MnSbS3 in R-3, neutral sulfur-on-antimony antisite, 30-atom cell, chemical potentials of the pure elements
functional: rVV10
formation energy E_f: 1.14 eV

ordered W0.5Mo0.5S2 in R3m, neutral tungsten monovacancy, 24-atom cell, chemical potentials of the pure elements
functional: vdW-DF-cx
remark: doubtful: it includes the strain energy of another functional's geometry
formation energy E_f: 6.28 eV

ordered Sn0.25Si0.25Ge0.5 in R3m, neutral tin monovacancy, 28-atom cell, chemical potentials of the pure elements
functional: SCAN
remark: doubtful: it includes the strain energy of another functional's geometry
formation energy E_f: 2.59 eV

NaAuF4 in I4/mcm, neutral F vacancy, 24-atom cell, from the pure elements
functional: SevenNet-l3i5 (machine-learned potential)
formation energy E_f: 2.54 eV

ordered Hf0.5Zr0.5O2 in P-4m2, neutral zirconium monovacancy, 24-atom cell, chemical potentials of the pure elements
functional: GGA-PBE
formation energy E_f: 15.92 eV

TaTi3Si4 in Pmmm, neutral H interstitial, 32-atom cell, from the pure elements
functional: vdW-DF-C09
remark: doubtful: it includes the strain energy of another functional's geometry
formation energy E_f: 0.63 eV

Cr2VO4 in Fd-3m, neutral V vacancy, 28-atom cell, from the pure elements
functional: GGA-PBE
remark: doubtful: it includes the strain energy of another functional's geometry
formation energy E_f: -0.02 eV

MoGeSi in I4mm, neutral silicon monovacancy, 27-atom cell, chemical potentials of the pure elements
functional: MACE-MPA-0 (machine-learned potential)
formation energy E_f: 1.30 eV

YLuTa2O8 in P2, neutral interstitial lithium atom, 24-atom cell, chemical potentials of the pure elements
functional: optB88-vdW
remark: doubtful: it includes the strain energy of another functional's geometry
formation energy E_f: 0.63 eV

antiperovskite Sr3PbO in Pm-3m, neutral oxygen monovacancy, 40-atom cell, chemical potentials of the pure elements
functional: optB88-vdW
remark: doubtful
formation energy E_f: 7.33 eV

fluorite-type platinum dialuminide, neutral aluminum-on-platinum antisite, in the aluminum-rich limit, using a cell of 48 atoms
functional: LAK
remark: doubtful: it includes the strain energy of another functional's geometry
formation energy E_f: 0.06 eV

ordered Sn0.5Ge0.5Sb2Te4 in C2/m, neutral antimony monovacancy (site 2 of 2), 42-atom cell, chemical potentials of the pure elements
functional: SevenNet-l3i5 (machine-learned potential)
remark: doubtful: it includes the strain energy of another functional's geometry
formation energy E_f: 0.94 eV

alpha-quartz GeO2 in P3221, neutral O interstitial, 27-atom cell, O-rich
functional: SevenNet-0 (machine-learned potential)
formation energy E_f: 2.04 eV

BiSbTe3, neutral tellurium-on-bismuth antisite in a sheet, 20-atom cell, chemical potentials of the pure elements
functional: GGA-PBE
remark: doubtful: it includes the strain energy of another functional's geometry
formation energy E_f: 1.27 eV

YLuO3 in R32, neutral Y vacancy, 30-atom cell, from the pure elements
functional: MACE-MPA-0 (machine-learned potential)
remark: doubtful
formation energy E_f: 12.06 eV

MgZn2S3 in P3m1, neutral sulfur self-interstitial, 24-atom cell, chemical potentials of the pure elements
functional: PBEsol+D3(BJ)
remark: doubtful: it includes the strain energy of another functional's geometry
formation energy E_f: 1.28 eV